Computed values

At the HSE06+MBD-FI (on r²SCAN+rVV10's structures) level, BaSnF4 (P4/nmm) (scheme: MBD-FI, parts: layers) shows an interlayer binding energy (HSE06+MBD-FI) of 17.3 meV Å⁻².

According to HSE06+MBD-FI (on r²SCAN+D4's structures), MoAs2O7 (P21/c) (scheme: MBD-FI, parts: layers) has an interlayer binding energy (HSE06+MBD-FI) of 14.7 meV Å⁻².